r2SCAN with semicore states predicts that an O atom (bonded to 1 In and 3 Zn at 1.93 to 2.17 Å) in amorphous InGaZnO₄ generated with a cooling rate of 3 K/ps (defect-free quenched configuration #8) (remark: such values missed their lab check; a learned potential made the glass) has an oxygen-17 quadrupolar coupling C_Q of -1.76 MHz.